- Al3 Ir1 Sr2 [P6_3/mmc, hexagonal]: r²SCAN per-atom electron population of the occupied Ir(5d) states 8.3, centre of gravity of the occupied Ir 5d states with respect to the Fermi energy -2.42 eV, per-atom electron population of the occupied Al(3p) states 2.5, centre of gravity of the occupied Al 3p states with respect to the Fermi energy -2.45 eV
- LaY2Cu [P4mm]: r²SCAN per-atom electron population of the occupied La(5d) states 2.4, centre of gravity of the occupied La 5d states with respect to the Fermi energy -1.30 eV, per-atom electron population of the occupied La(4f) states 0.1, centre of gravity of the occupied La 4f states with respect to the Fermi energy -1.01 eV, per-atom electron population of the occupied Y(4d) states 2.0, centre of gravity of the occupied Y 4d states with respect to the Fermi energy -1.13 eV
- TiNiGe2 [P4/nmm]: r²SCAN per-atom electron population of the occupied Ti(3d) states 3.0, centre of gravity of the occupied Ti 3d states with respect to the Fermi energy -1.96 eV, per-atom electron population of the occupied Ni(3d) states 8.8, centre of gravity of the occupied Ni 3d states with respect to the Fermi energy -2.41 eV, per-atom electron population of the occupied Ge(4s) states 1.4, centre of gravity of the occupied Ge 4s states with respect to the Fermi energy -9.01 eV
- Cl4 In1 K3 [Cmmm, orthorhombic]: r²SCAN+rVV10 per-atom electron population of the occupied K(3p) states 6.0, occupied K 3p band centre relative to the VBM -12.55 eV, per-atom electron population of the occupied In(5s) states 1.9, occupied In 5s band centre relative to the VBM -1.95 eV, per-atom electron population of the occupied In(5p) states 0.8, per-atom electron population of the occupied Cl(3p) states 5.7
- Pd2 Sn3 Ti3 [P-62m, hexagonal]: r²SCAN per-atom electron population of the occupied Ti(3d) states 2.9, centre of gravity of the occupied Ti 3d states with respect to the Fermi energy -1.81 eV, per-atom electron population of the occupied Pd(4d) states 9.3, centre of gravity of the occupied Pd 4d states with respect to the Fermi energy -3.81 eV, per-atom electron population of the occupied Sn(5s) states 1.4, centre of gravity of the occupied Sn 5s states with respect to the Fermi energy -7.92 eV
- Mn1 Sc1 Se5 Sr2 [Cmc2_1, orthorhombic]: r²SCAN+rVV10 per-atom electron population of the occupied Mn(3d) states 5.3, centre of gravity of the occupied Mn 3d states with respect to the Fermi energy -2.98 eV, per-atom electron population of the occupied Sc(3d) states 1.6, per-atom electron population of the occupied Se(4p) states 5.0, centre of gravity of the occupied Se 4p states with respect to the Fermi energy -2.19 eV
- Bi2 Hf1 Ni1 O6 [P2_1/c, monoclinic]: r²SCAN+U per-atom electron population of the occupied Bi(6s) states 1.8, occupied Bi 6s band centre relative to the VBM -8.23 eV, per-atom electron population of the occupied Bi(6p) states 1.3, occupied Bi 6p band centre relative to the VBM -4.01 eV, per-atom electron population of the occupied Ni(3d) states 8.2, occupied Ni 3d band centre relative to the VBM -2.89 eV
- Au3 N3 Ti4 Zr2 [C2/c, monoclinic]: r²SCAN per-atom electron population of the occupied N(2p) states 4.1, centre of gravity of the occupied N 2p states with respect to the Fermi energy -5.36 eV
- Ac1 Ba2 O6 Sb1 [C2/m, monoclinic]: r²SCAN per-atom electron population of the occupied Sb(5s) states 0.7, occupied Sb 5s band centre relative to the VBM -6.74 eV, per-atom electron population of the occupied Sb(5p) states 1.1, occupied Sb 5p band centre relative to the VBM -3.65 eV, per-atom electron population of the occupied O(2p) states 5.1, occupied O 2p band centre relative to the VBM -1.47 eV
- Co3Sn7 [Im-3m]: r²SCAN per-atom electron population of the occupied Co(3d) states 8.1, centre of gravity of the occupied Co 3d states with respect to the Fermi energy -1.84 eV, per-atom electron population of the occupied Sn(5s) states 1.5, centre of gravity of the occupied Sn 5s states with respect to the Fermi energy -7.55 eV, per-atom electron population of the occupied Sn(5p) states 2.6, centre of gravity of the occupied Sn 5p states with respect to the Fermi energy -3.98 eV
- Ge3 K1 O9 Ta1 [P-6c2, hexagonal]: r²SCAN per-atom electron population of the occupied Ta(5d) states 2.3, occupied Ta 5d band centre relative to the VBM -3.48 eV, per-atom electron population of the occupied O(2p) states 5.0, occupied O 2p band centre relative to the VBM -2.16 eV
- C9H10BrNO [Cc, monoclinic]: r²SCAN+rVV10 per-atom electron population of the occupied C(2p) states 2.8, occupied C 2p band centre relative to the VBM -4.73 eV, per-atom electron population of the occupied H(1s) states 0.7, occupied H 1s band centre relative to the VBM -5.32 eV, per-atom electron population of the occupied O(2p) states 4.8, occupied O 2p band centre relative to the VBM -2.73 eV
- Ge2 Ir1 Pt1 [Pmc2_1, orthorhombic]: r²SCAN per-atom electron population of the occupied Ge(4p) states 2.7, centre of gravity of the occupied Ge 4p states with respect to the Fermi energy -4.46 eV
- Ru2 Zn3 [P4_132, cubic]: r²SCAN per-atom electron population of the occupied Ru(4d) states 7.6, centre of gravity of the occupied Ru 4d states with respect to the Fermi energy -3.27 eV, per-atom electron population of the occupied Zn(3d) states 10, centre of gravity of the occupied Zn 3d states with respect to the Fermi energy -7.71 eV
- C1 In1 Rh3 [Pm-3m, cubic]: r²SCAN per-atom electron population of the occupied Rh(4d) states 8.1, centre of gravity of the occupied Rh 4d states with respect to the Fermi energy -2.85 eV, per-atom electron population of the occupied In(5s) states 1.1, centre of gravity of the occupied In 5s states with respect to the Fermi energy -6.95 eV, per-atom electron population of the occupied In(5p) states 1.9, centre of gravity of the occupied In 5p states with respect to the Fermi energy -3.99 eV
- Ba5 I4 Pd1 [C2/m, monoclinic]: r²SCAN+rVV10 per-atom electron population of the occupied Ba(5p) states 6.0, centre of gravity of the occupied Ba 5p states with respect to the Fermi energy -14.91 eV, per-atom electron population of the occupied Pd(4d) states 9.7, centre of gravity of the occupied Pd 4d states with respect to the Fermi energy -2.91 eV, per-atom electron population of the occupied I(5p) states 5.7, centre of gravity of the occupied I 5p states with respect to the Fermi energy -5.42 eV